Computed values

formula	system	functional	remark	mean magnitude of the ²H quadrupolar coupling constant C_Q over 24 sites [MHz]	lower end of the range of ²H C_Q magnitudes at 24 sites [MHz]	upper end of the range of ²H C_Q magnitudes at 24 sites [MHz]	site-to-site variation in the absolute ²H quadrupole coupling constant C_Q (1σ, 24 sites) [MHz]
amorphous InGaZnO4 generated with a cooling rate of 3 K/ps	H on metal at an O vacancy holding one H (charge +1)	r²SCAN	such values missed their lab check, which had only other elements; a learned potential made the glass; some sites include a lasting rearrangement of the glass	0.057	0.028	0.100	0.018